DFT results

Calculations on Y-doped monoclinic HfO2 (P21/c) with Y on 12.5% of cation sites and charge-compensating vacancies on 3.12% of O sites (-2% biaxial strain relative to the polar phase's (001) plane, lowest-energy orientation for this phase, one Hf28Y4O62 SQS cell) with r2SCAN+rVV10 yield an average QTAIM atomic charge of Y of 2.23 e, an average QTAIM atomic charge of Hf of 2.70 e and an average QTAIM atomic charge of O of -1.37 e. Calculations on tetragonal (P42/nmc) ZrO2 co-doped with 6.25 at.% Y and 6.25 at.% V (cation basis) (0 GPa, Zr28Y2V2O64 quasirandom supercell, single configuration) with r2SCAN+rVV10 yield an average QTAIM atomic charge of Y of 2.27 e, an average QTAIM atomic charge of Zr of 2.70 e, an average QTAIM atomic charge of V of 2.32 e and an average QTAIM atomic charge of O of -1.32 e.